First-principles data

Compound & Symmetry & Case & Method & Remark & Result \\
\hline
Ru(0001)-p(2×2)-O (θ = 1/4, hcp sites) & - & F atom (bonded to C, and to Ru of the surface) of intact adsorbed CF2, adsorbate coverage of 0.99 per nm² & r2SCAN+rVV10 & at best metastable, as a reacted form is lower & bonded F–C distance 1.42 Å; bond length between adsorbate F and surface Ru 2.40 Å; height h above the top non-H atom of the adsorbate-free slab 1.0 Å \\
Si$_{3}$N$_{4}$ (amorphous, 4.3 NH$_{2}$ + 4.3 NH per nm²) & - & F atom (in a molecule with no bond to the surface; bonded to C; one of 6 alike) of intact adsorbed hexafluoroacetylacetone (enol), adsorbate coverage of 0.86 per nm² & r2SCAN+rVV10 & one small patch, and a learned potential made the glass; the surface is metastable, as it has a lower form; at best metastable, as a reacted form is lower & bonded F–C distance 1.35 Å; height h above the top non-H atom of the adsorbate-free slab 1.7 Å \\
4H-SiC & P63mc & Be on Si's site next to interstitial F, 4H polytype, charge -1, C1 symmetry & r²SCAN & - & F-C bond distance at the defect site 1.447 Å; Be-F bond distance at the defect site 1.538 Å; total spin moment m$_{spin}$ 0 Bohr magnetons \\